Calculated properties

With r2SCAN+rVV10, we obtain for the (101̄2) face of hexagonal SrAl₅ (space group P6/mmm) a surface energy of 1.04 J/m². Calculations on the (010) face of monoclinic Cu₂InSe₂S (space group Cc) with DFT (r2SCAN) yield a surface energy of 0.47 J/m². With DFT (r2SCAN), we obtain for the (110) face of cubic La₃Ga (space group Pm3̄m) a surface energy of 0.78 J/m². With RPBE, we obtain for the (310) face of CuAl2-type Fe₂B a surface energy of 2.64 J/m². Calculations on the (10-12) surface of Tc2Fe3Al4 (space group P-3m1) with DFT (r2SCAN) yield a surface energy of 2.02 J/m². With DFT (r2SCAN), we obtain for the (114) face of orthorhombic Gd₃Pt₄Zn₄ (space group Immm) a surface energy of 1.20 J/m². Calculations on the (110) face of CsCl-type TlI (space group Pm3̄m) with r2SCAN+rVV10 yield a surface energy of 0.25 J/m². With DFT (r2SCAN), we obtain for the (310) surface of TiNb3N4 (space group Pm-3m) (remark: perhaps lowered by a distortion) a surface energy of 1.66 J/m². With DFT (r2SCAN), we obtain for the (011̄8) face of rhombohedral La₄N₃S (space group R3̄m) a surface energy of 0.66 J/m². Calculations on the (012) face of orthorhombic LaNi₃B (space group Imma) (nonmagnetic calculation) with DFT (r2SCAN) yield a surface energy of 1.65 J/m². With DFT (r2SCAN), we obtain for the (100) face of tetragonal CaMg₈Hg₃Zn₄S₁₆ (space group I4̄m2) a surface energy of 0.54 J/m². With DFT (r2SCAN), we obtain for the (101) face of orthorhombic Nd₂MnN₃ (space group Immm) a surface energy of 1.45 J/m². With DFT (r2SCAN), we obtain for the (210) face of inverse perovskite Pr₃InN a surface energy of 1.20 J/m². Calculations on the (111) face of cubic ThB₆ (space group Pm3̄m) with DFT (r2SCAN) yield a surface energy of 1.38 J/m². With DFT (r2SCAN), we obtain for the (100) face of double perovskite Ba₂InTaO₆ a surface energy of 1.20 J/m². With DFT (r2SCAN), we obtain for the (213̄1) face of rhombohedral Sr₇MgAl₁₂O₂₄Se₂ (space group R3m) (remark: perhaps lowered by a distortion) a surface energy of 1.39 J/m². With r2SCAN+rVV10, we obtain for the (101̄) face of monoclinic Y₃BiS₆ (space group P2₁/m) a surface energy of 0.63 J/m². With DFT (r2SCAN), we obtain for the (001) surface of Pd8Sn2As (space group P4/mmm) a surface energy of 1.36 J/m². Calculations on the (10-11) surface of Mg2SbN (space group P63/mmc) with DFT (r2SCAN) yield a surface energy of 0.98 J/m². With r2SCAN+rVV10, we obtain for the (0001) face of hexagonal AcN (space group P6₃mc) (remark: may be polar) a surface energy of 0.92 J/m². Calculations on the (001) face of α-MnMoO₄ with DFT (r2SCAN) yield a surface energy of 0.41 J/m². With r2SCAN+rVV10, we obtain for the (100) face of monoclinic In₃SbTe₃ (space group Cm) (remark: may be polar) a surface energy of 0.45 J/m². With DFT (r2SCAN), we obtain for the (100) face of tetragonal Sc₂Ir₅ZnB₂ (space group P4/mbm) a surface energy of 2.56 J/m². Calculations on the (113) face of tetragonal TaPd₆Ag (space group P4/mmm) with DFT (r2SCAN) yield a surface energy of 1.64 J/m². With r2SCAN+rVV10, we obtain for the (120) surface of Mg3ZnS4 (space group Pmn21) a surface energy of 0.69 J/m². Calculations on the (101) face of orthorhombic PtGe₂ (space group Pnnm) with DFT (r2SCAN) yield a surface energy of 0.96 J/m². With DFT (r2SCAN), we obtain for the (101̄0) face of trigonal MgZnSeS (space group P3m1) a surface energy of 0.51 J/m². With r2SCAN+rVV10, we obtain for the (101̄0) face of rhombohedral Pt₃Te₈ (space group R3̄) a surface energy of 0.45 J/m². With DFT (r2SCAN), we obtain for the (101) face of tetragonal ThCr₂Ge₂C (space group P4/mmm) a surface energy of 1.41 J/m². With DFT (r2SCAN), we obtain for the (001) surface of RbNa3Li12Si4O16 (space group I4/m) a surface energy of 0.78 J/m². With r2SCAN+rVV10, we obtain for the (150) face of orthorhombic GeSbTe₂Se (space group Cmc2₁) a surface energy of 0.31 J/m². Calculations on the (20-21) surface of Hf4Al3 (space group P6/mmm) with DFT (r2SCAN) yield a surface energy of 2.11 J/m².